- amorphous indium gallium oxide with an atomic In:Ga ratio of 1:5, O atom (bonded to 2 In and 2 Ga; 3.36 Å from the defect) at interstitial H (charge -1; as a hydroxyl; nearest metals Ga at 2.6 Å, Ga at 2.6 Å, Ga at 2.7 Å, Ga at 2.8 Å and Ga at 3.0 Å): HSE06 on r2SCAN geometries (remark: such values missed their lab check; a learned potential made the glass; metals trap two of the electrons, and in HSE06 such forms are almost never as stable as charge +1; includes a lasting rearrangement of the glass) quadrupole coupling C_Q of ¹⁷O 2.47 MHz
- amorphous In-Zn oxide (In:Zn = 2:1), O atom (neighbours Zn at 1.98 Å (which has 4 O), In at 2.15 Å (5 O), In at 2.21 Å (6 O), In at 2.22 Å (5 O)), defect-free, quenched sample 8, 1 eV broadening, energy scale calibrated to ZnO's measured peak: LAK with a full core hole on r2SCAN geometries (remark: such values missed their lab check; a learned potential made the glass) onset of the O K-edge absorption (where the cross-section reaches 0.25 Mb) 531.79 eV, centroid of the O K-edge absorption (over 528 to 548 eV) 538.08 eV, peak energy of the O K-edge absorption (1st of 3 peaks) 534.0 eV, peak energy of the O K-edge absorption (2nd of 3 peaks) 537.3 eV, peak energy of the O K-edge absorption (3rd of 3 peaks) 542.7 eV